the aqueous reaction CH3C(O)OOH + Ge(OH)(SiH3)3 → CH3COOH + Ge(OH)(SiH3)2(OSiH3) (undissociated molecules at 1 mol/L in pure water, no explicit solvent) was studied in r2SCAN-D4/SMD//B3LYP-D4 (remark: checked against only a few measurements), where its Gibbs free energy change for the reaction at 25 °C equals -424.5 kJ/mol.
Within r2SCAN ΔSCF, an O atom (neighbours Zn at 1.95 Å (which has 3 O), Zn at 2.07 Å (4 O), In at 2.16 Å (5 O), In at 2.20 Å (5 O); 2.7 Å from the defect) at an O vacancy holding two H (charge 0; as two H on metals; the missing O was bonded to 1 In, 1 Ga and 2 Zn; nearest metals Ga at 1.8 Å, Zn at 2.0 Å, In at 2.2 Å, Zn at 2.3 Å and In at 3.6 Å) in a-InGaZnO4 (cooling rate 270 K/ps) (remark: not checked against measurements; a learned potential made the glass) is found to have an O 1s core-level binding energy shift relative to the O average in the defect-free film of -0.18 eV.